Formula	Symmetry	Case	Method	Remark	Result
Zn3MgSe3Te(11-20)	#156	d_slab = 10.3 Å	r2SCAN	-	calculated band gap 2.20 eV
Ga4Zn2Ta	#139	-	PBEsol	-	density of states within about 0.4 eV of the Fermi level 0.359 states/eV per atom
VAu2AgSe4	#111	-	PBEsol	-	volume 26.9 Å³/atom
Al2MgSe4	-	Ge_Al defect in a sheet, 1 out of 8	LDA	doubtful	work function 4.78 eV